| Compound | Space group | Case | Functional | Remark | Result |
|---|---|---|---|---|---|
| Li8GeO6 | P63cm | +1% [1-100] uniaxial strain | DFT (PBEsol) | - | mean transverse normal strain -0.244 % |
| MgZnO2 | P-4m2 | strained +5.4% in shear between [110] and [001] | rigid-ion Morse (force field) | without LO-TO splitting | highest phonon wavenumber at q = 0 (without LO–TO splitting) 666 cm-1 |